Computed values

HISS predicts that a C dangling bond with three Si neighbors and an added S atom near the polar 4H-SiC/SiO$_2$ interface (1.0 Å deep in 4H-SiC, interface 2, C-face (000$\bar{1}$) 4H-SiC/SiO$_2$) (remark: one site in one model; the site was built around H, so may be tight; a lower structure may be missing; not checked against measurements) has a passivation reaction energy (negative if exothermic) exchanging atoms with orthorhombic S8 (Fermi level at mid-gap of 4H-SiC) of 1.11 eV and a passivation reaction energy (negative if exothermic) from H2S, releasing H2 (Fermi level at mid-gap of 4H-SiC) of 1.60 eV. HISS predicts that the oxygen vacancy with added sulfur near the interface between HfO$_2$ and (001) silicon (0.3 Å deep in a-HfO$_2$ from interface 1 (top (001) surface of Si)) (remark: one site in one model; the defect moves or rebonds away from this site; a nearby site is lower; includes a wider rearrangement of the stack; not checked against measurements) has a passivation reaction energy (negative if exothermic) exchanging atoms with orthorhombic S8 (Fermi level at mid-gap of Si) of -2.16 eV and a passivation reaction energy (negative if exothermic) from H$_2$S, releasing H$_2$, Fermi level at mid-gap of Si of -1.66 eV. HSE gives defect complex of an oxygen vacancy and an added sulfur atom near the a-SiO$_2$/a-InGaZnO$_4$ heterointerface (d$_{int}$ = 1.3 Å (in a-InGaZnO$_4$, from interface #1)) (remark: one site in one model; a lower structure may be missing; the passivant doesn't stay bonded at the defect; includes a wider rearrangement of the stack; an unsure charge correction; its depth differs with its charge; not checked against measurements) a passivation reaction energy (negative if exothermic) exchanging atoms with orthorhombic S$_8$, Fermi level at mid-gap of amorphous InGaZnO$_4$ of -2.79 eV and an E$_{pass}$ for H$_2$S passivation with H$_2$ evolution, negative if exothermic, E$_F$ = midgap of amorphous InGaZnO$_4$ of -2.36 eV. r²SCAN gives an O vacancy with added S near the interface of HfO2/SiO2 on Si0.75Ge0.25(001) strained to Si (on the amorphous SiO$_2$ side, 0.1 Å from interface 1 between SiO$_2$ and the top (001) face of Si$_{0.75}$Ge$_{0.25}$) (remark: one site in one model; not checked against measurements) a passivation reaction energy (negative if exothermic) exchanging atoms with orthorhombic S8 (Fermi level at mid-gap of Si0.75Ge0.25) of -0.91 eV and a passivation reaction energy (negative if exothermic) from H2S, releasing H2 (Fermi level at mid-gap of Si0.75Ge0.25) of -0.63 eV.